Simulation summary

Q: What does r2SCAN ΔSCF on r2SCAN+rVV10 geometries give for a surface Ga atom (bonded to H and 3 O; 1.9 Å below the adsorbate-free surface's top heavy atom) beside reacted SiH3(NMe2) (split into C2H8NSi (on O and Zn) and H (on Ga)) on bare a-InGaZnO4 (θ = 0.86 nm⁻²) (remark: its lab check passed, but had no case like this; one small patch, and a learned potential made the glass; other products may be lower)?
A: The Ga 2p3/2 binding energy shift relative to the substrate peak is -0.05 eV, the initial-state component of the Ga 2p3/2 binding energy shift with respect to the substrate line is -0.12 eV and the final-state component of the Ga 2p3/2 CLS (referenced to the substrate line) is 0.07 eV.